Computed values

Crystal & Symmetry & Case & measured & Functional & Remark & Result \\
\hline
SiGe & P1 & neutral V$_\text{Ge}$ center (site 2 of 5), 30-atom supercell, Ge-rich conditions & - & LDA & doubtful: it includes the strain energy of another functional's geometry & formation enthalpy 2.92 eV \\
rock-salt hafnium carbide & Fm$\bar{3}$m & (001) surface, d$_{slab}$ = 9.2 Å & HfC (Fm-3m): work function 3.4 eV & PBEsol & - & work function 4.09 eV \\
brookite titanium dioxide & - & - & formation enthalpy -941.8 kJ/mol (brookite, 298 K) & PBE & - & formation energy -3.05 eV atom⁻¹ \\
Sc$_3$Ga$_5$BAl$_3$N$_{12}$ & P31m & - & - & BLYP & doubtful: it includes the strain energy of another functional's geometry & formation energy -1.14 eV atom⁻¹ \\
wurtzite InP & P63mc & neutral In vacancy, 36-atom cell & - & PBE & - & mean radial displacement of the defect's first coordination shell (positive outward) -0.129 angstrom; maximum host-atom displacement 0.160 angstrom \\
Sn$_2$ZnO$_3$ & P2$_1$/m & - & - & PBE+D3 & - & harmonic mean of the directional hole effective masses 0.834 m₀ \\
MoSeTe & R3m & two-dimensional crystal, number of layers: 1 & - & MACE-MPA-0+D3(BJ) (machine-learned potential) & - & cleavage energy E$_{cl}$ 0.57 J/m² \\
NiCuSi & F$\bar{4}$3m & (110) surface, d$_{slab}$ = 9.5 Å & - & revPBE & - & work function 4.31 eV \\